DFT results

## tetragonal La₄ScMg₅ (space group P4/mmm)
r²SCAN results
second-order elastic constant C11: 47.2 GPa
second-order elastic constant C12: 32.8 GPa
second-order elastic constant C13: 29.8 GPa
second-order elastic constant C33: 47.3 GPa
second-order elastic constant C44: 35.3 GPa
second-order elastic constant C66: 42.6 GPa

## cubic V₃PdN (space group Pm-3m)
r²SCAN results
second-order elastic constant C11: 410 GPa
second-order elastic constant C12: 106 GPa
second-order elastic constant C44: 113 GPa